We ran rVV10 on NbPd₂ (space group No. 71) (-3% (100) biaxial strain) and found that its V/N is 16.0 Å3/atom. When InGa₅P₆ (space group No. 156) is calculated with PBEsol, the V/N is 20.9 Å3/atom.